Simulation summary

formula	space group	theory	result
Ti-Pd-In compound Ti6PdIn	Pm-3	r²SCAN	nearest neighbours (Ti–Ti) 2.47 Å; nearest neighbours (Ti–Pd) 2.85 Å; nearest neighbours (Ti–In) 2.90 Å
thallium manganese chromium oxide TlMnCrO6	C2	r2SCAN+U	nearest neighbours (Cr–O) 1.83 Å; nearest neighbours (Mn–O) 1.87 Å; nearest neighbours (Tl–O) 2.22 Å
Y-Ta-Pt compound Y2TaPt9	P4/mmm	r²SCAN	nearest neighbours (Pt–Pt) 2.76 Å; nearest neighbours (Ta–Pt) 2.76 Å; nearest neighbours (Y–Pt) 2.87 Å
barium gadolinium chloride BaGd2Cl8	C2/m	r2SCAN+rVV10	nearest neighbours (Gd–Cl) 2.78 Å; nearest neighbours (Ba–Cl) 3.13 Å
Cs4PuF10	C2/m	r2SCAN+U	nearest neighbours (F–F) 2.00 Å; nearest neighbours (Pu–F) 2.17 Å; nearest neighbours (Cs–F) 2.91 Å
skutterudite SrCo4Sb12	-	r²SCAN	nearest neighbours (Co–Sb) 2.57 Å; nearest neighbours (Sr–Sb) 3.44 Å
zinc tin fluoride ZnSn2F6	C2/m	r2SCAN+rVV10	nearest neighbours (Zn–F) 2.00 Å; nearest neighbours (Sn–F) 2.18 Å
PbTa3S6	P63/mcm	r²SCAN	nearest neighbours (Ta–S) 2.47 Å; nearest neighbours (Pb–S) 2.93 Å
Ti5Ga2Te2	Cmce	r²SCAN	nearest neighbours (Ga–Ga) 2.56 Å; nearest neighbours (Ti–Ga) 2.63 Å; nearest neighbours (Ti–Te) 2.80 Å
cesium erbium neptunium sulfide Cs2Er2NpS6	C2/m	r2SCAN+rVV10	nearest neighbours (Np–S) 2.70 Å; nearest neighbours (Er–S) 2.72 Å; nearest neighbours (Cs–S) 3.48 Å
plutonium gold arsenide PuAuAs2	P4/nmm	r²SCAN	nearest neighbours (Au–As) 2.78 Å; nearest neighbours (As–As) 2.88 Å; nearest neighbours (Pu–As) 2.99 Å
EuVO2(SeO3)2	P-1	r²SCAN	nearest neighbours (V–O) 1.63 Å; nearest neighbours (Se–O) 1.66 Å; nearest neighbours (Eu–O) 2.30 Å